Computed values

Task: estimate the ωB97M-V//ωB97X-D3(BJ) result for the gas-phase ligand exchange Sn(N(CH3)2)4 + Al(CH3)3 → Sn(N(CH3)2)3(CH3) + Al(N(CH3)2)(CH3)2 (remark: not checked against measurements).
Answer: enthalpic barrier at 298 K from infinitely separated reactants along the singlet reaction path -62.1 kJ/mol

Q: What does PW6B95-D3(BJ)//ωB97X-D3(BJ) give for the gas-phase formation of VO(NH2NH)Cl2 and HCl from VOCl3 and N2H4 by protonolysis (remark: the same calculation in ωB97M-V missed its lab check on activation energies)?
A: The enthalpic barrier at 298 K from infinitely separated reactants along the singlet reaction path is -14.4 kJ/mol.

Task: estimate the ωB97M-V//ωB97X-D3(BJ) result for the gas-phase ligand exchange Ru(Me-amd)2(CO)2 + SiH(CH3)3 → RuH(Me-amd)(CO)2 + Si(CH3)3(N(C(CH3)(NCH3))(CH3)) (Me-amd: N,N'-dimethylacetamidinate) (remark: not checked against measurements; part of the path wasn't followed, so the barrier may be higher).
Answer: enthalpic barrier at 298 K from infinitely separated reactants along the singlet reaction path 73.8 kJ/mol

Q: What does PBE0-D3(BJ)//ωB97X-D3(BJ) give for the gas-phase abstraction MoH2(EtCp)2 + H → MoH2(cyclo[C(CH2CH2)CHCHCHCH])(EtCp) + H2 (remark: the same calculation in ωB97M-V missed its lab check on activation energies)?
A: The enthalpy of the doublet transition state relative to the separated reactants at 298 K is 23.3 kJ/mol.

Q: What does ωB97M-V//ωB97X-D3(BJ) give for the gas-phase oxidative addition Rh(EtCp) + HI → RhH(EtCp)I (remark: this method missed its lab check on activation energies)?
A: The activation enthalpy at 298 K relative to the separated reactants on the triplet surface is -62.9 kJ/mol.

Q: What does PBE0-D3(BJ)//ωB97X-D3(BJ) give for the gas-phase formation of Si(OCH3)(OH)3 and CH3OH from Si(OCH3)2(OH)2 and H2O by protonolysis (remark: the same calculation in ωB97M-V missed its lab check on activation energies)?
A: The enthalpic barrier at 298 K from infinitely separated reactants along the singlet reaction path is 70.1 kJ/mol.

Task: estimate the PW6B95-D3(BJ)//ωB97X-D3(BJ) result for the gas-phase silylation MoHCp(CO)3 + Si2H6 → Mo(SiH3)Cp(CO)3 + SiH4 (remark: not checked against measurements).
Answer: enthalpic barrier at 298 K from infinitely separated reactants along the singlet reaction path 244.5 kJ/mol

Q: What does r²SCAN-D4//ωB97X-D3(BJ) give for the gas-phase protolysis B(CH3)(OH)2 + H2O → B(OH)3 + CH4 (remark: the same calculation in ωB97M-V missed its lab check on activation energies)?
A: The enthalpic barrier at 298 K from infinitely separated reactants along the singlet reaction path is 130.4 kJ/mol.

Q: What does ωB97M-V//ωB97X-D3(BJ) give for the gas-phase protolysis Pt(acac)2 + (CH3)3CNH2 → Pt((CH3)3CNH)(acac) + Hacac (Hacac: acetylacetone (enol), acac: acetylacetonate) (remark: this method missed its lab check on activation energies; the saddle lies below the separated products)?
A: The enthalpic barrier at 298 K from infinitely separated reactants along the singlet reaction path is 80.5 kJ/mol.

Task: estimate the PBE0-D3(BJ)//ωB97X-D3(BJ) result for the gas-phase protolysis WH(NH2)Cp2 + NH3 → W(NH2)2Cp2 + H2 (remark: the same calculation in ωB97M-V missed its lab check on activation energies).
Answer: enthalpic barrier at 298 K from infinitely separated reactants along the singlet reaction path 169.0 kJ/mol

Task: estimate the PW6B95-D3(BJ)//ωB97X-D3(BJ) result for SiH(CH3)3 + NH2 → SiH(CH2)(CH3)2 + NH3 (abstraction, gas phase) (remark: the same calculation in ωB97M-V missed its lab check on activation energies).
Answer: enthalpy of the doublet transition state relative to the separated reactants at 298 K 24.4 kJ/mol

Task: estimate the ωB97M-V//ωB97X-D3(BJ) result for the gas-phase oxygen transfer IrCp + N2O → IrOCp + N2 (remark: this method missed its lab check on activation energies; strong spin-orbit coupling is left out).
Answer: activation enthalpy at 298 K relative to the separated reactants on the triplet surface -124.8 kJ/mol